formula & symmetry & method & remark & formation energy [eV/atom] \\
\hline
Fr$_2$SbAs$_2$ & #12 & DFT (PBEsol) & - & -0.33 \\
Sb$_2$Se$_5$ & #12 & SevenNet-l3i5+D3(BJ) (machine-learned potential) & - & -0.06 \\
TaNbPd & #129 & hybrid DFT (HSE06) & doubtful: it includes the strain energy of another functional's geometry & -0.35 \\
InCuHfSe$_3$ & #11 & DFT (PBEsol) & - & -0.79 \\